DFT results

[HSE12s+SOC] GeIrPd (No. 129): calculated band gap = 0.00 eV
[r2SCAN meta-GGA] LaNiCuZn (R3m): resistivity from phonons at 300 K (in the basal plane) = 28.20 μΩ cm, resistivity from phonons at 300 K (along c) = 70.48 μΩ cm, electron-phonon coupling constant λ = 0.698, electrons' mean free path at 300 K = 3.935 nm